Calculated properties

crystal, space group, system, functional, result
TaNbW2, P2/m, "neutral Nb vacancy, 32-atom cell", DFT-r2SCAN, electronic density of states near the Fermi level (within about 0.4 eV) 0.683 states/eV per atom
WHf3Se8, No. 25, "P substituting for Se (site 4 of 4), 1 out of 16", DFT-r2SCAN, electronic density of states near the Fermi level (within about 0.4 eV) 0.361 states/eV per atom
PbSi2Ge3, No. 156, +0.75% biaxial strain in the (0001) plane ({111} of the parent cubic lattice), rVV10, electronic density of states near the Fermi level (within about 0.4 eV) 0.179 states/eV per atom
Pt6Li3Pd, Pm, -, DFT-PBEsol, "electronic density of states near the Fermi level (within about 0.4 eV) 0.702 states/eV per atom; energy of mixing ΔE_mix (reference states: Pt3Pd2 and Pt3Li2, both in space group R-3m) -10.39 meV per atom"
Ru2ZnGe, No. 123, "neutral vacancy on the Zn sublattice, 32-atom supercell", DFT-PBEsol, electronic density of states near the Fermi level (within about 0.4 eV) 0.972 states/eV per atom
TaNbRu2, P4/mmm, -, DFT-PBE, electronic density of states near the Fermi level (within about 0.4 eV) 0.837 states/eV per atom
SrNb3O6, No. 160, "Ba substituting for Sr, 1 out of 7", DFT-PBEsol, electronic density of states near the Fermi level (within about 0.4 eV) 0.431 states/eV per atom
TaMoN2, No. 156, -, RPBE, electronic density of states near the Fermi level (within about 0.4 eV) 0.333 states/eV per atom
tungsten digermanide (WGe2), No. 139, -, r2SCAN+rVV10, electronic density of states near the Fermi level (within about 0.4 eV) 0.221 states/eV per atom
TiTaNbC3, No. 156, "Hf substituting for Ti, 1 out of 4", RPBE, electronic density of states near the Fermi level (within about 0.4 eV) 0.327 states/eV per atom
Hf2Ti5N7, No. 2, "Bi substituting for Ti (site 3 of 3), 1 out of 10", DFT-PBEsol, electronic density of states near the Fermi level (within about 0.4 eV) 0.369 states/eV per atom
Ag2CuAl3, No. 156, "neutral vacancy on the Cu sublattice, 24-atom supercell", DFT-PBE, electronic density of states near the Fermi level (within about 0.4 eV) 0.323 states/eV per atom